Compound	Space group	System	Functional	Remark	Mean ε<sub>trans</sub> [%]
GaAlSb<sub>2</sub>	P3m1	+1.5% [1-100] uniaxial strain	DFT-LDA	-	-0.353
alpha-CuInSe<sub>2</sub>	-	-2% [001] uniaxial strain	DFT (PBE)	doubtful	0.849
AlV3O6	R3	-1.2% uniaxial strain along [0001]	DFT (PBE)	-	0.375
W<sub>7</sub>Mo	P-4m2	+3% [110] uniaxial strain	r2SCAN meta-GGA	-	-0.969